the reaction Mo(PF2)2(PF3)3* → Mo(PF2)(PF3)3* + PF2* on Mo(110) by r2SCAN+rVV10//rev-vdW-DF2 (remark: this method puts whole depositions too far uphill; a bond is so stretched that an adsorbate may be little more than its pieces) => reaction energy for separately adsorbed reactants and products -0.05 eV
clean ruthenium (0001) surface, reaction [C6H6N]* + Ru(cymene)(chd) → [C6H6N]Ru(cymene)* + chd (Ru(cymene)(chd) = (1,3-cyclohexadiene)(p-cymene)ruthenium) at a full inhibitor layer of aniline (bound by aniline → C6H6N* + ½ H2; 1.9 per nm²), less one molecule per cell,, 1.57 nm² supercell by optB88-vdW//r2SCAN+rVV10 (remark: not checked against measurements) => reaction energy with the products still adsorbed, referenced to the separated reactants -1.66 eV